Computed values

Crystal, Space group, Case, Theory, Energy quantum of the softest of the three localised chlorine vibrations with the host held fixed [meV], "Cl vibrational energy ħω (middle of three modes, frozen host lattice) [meV]", Highest of the three localised-mode energies of chlorine (frozen host) [meV]
hexagonal VN, "P-6m2, No. 187", "one Cl atom captured by the V monovacancy, Cl coordination: 6 N + 3 V", r²SCAN, 24, 32, 36